DFT results

4-layer GaSe with AbbA CaaC BccB CbbC stacking, sites lettered from the bottom, anions in capitals by LDA (remark: not checked against measurements) → van der Waals gap between the facing atomic planes of layers 1 and 2 from the bottom 3.097 Å, van der Waals gap between the facing atomic planes of layers 2 and 3 from the bottom 3.096 Å, van der Waals gap between the facing atomic planes of layers 3 and 4 from the bottom 3.145 Å
6-layer WSe2 (AbA/CaC/BcB/CaC/AbA/BcB stacking), sites lettered from the bottom, anions in capitals by r²SCAN+rVV10 → van der Waals gap between the facing atomic planes of layers 1 and 2 from the bottom 3.271 Å, van der Waals gap between the facing atomic planes of layers 2 and 3 from the bottom 3.263 Å, van der Waals gap between the facing atomic planes of layers 3 and 4 from the bottom 3.263 Å, van der Waals gap between the facing atomic planes of layers 4 and 5 from the bottom 3.264 Å, van der Waals gap between the facing atomic planes of layers 5 and 6 from the bottom 3.273 Å
5-layer stack of InSe in AbbA BccB CaaC BccB AbbA stacking, sites lettered from the bottom, anions in capitals by r²SCAN+rVV10 → van der Waals gap between the facing atomic planes of layers 1 and 2 from the bottom 3.124 Å, van der Waals gap between the facing atomic planes of layers 2 and 3 from the bottom 3.114 Å, van der Waals gap between the facing atomic planes of layers 3 and 4 from the bottom 3.114 Å, van der Waals gap between the facing atomic planes of layers 4 and 5 from the bottom 3.124 Å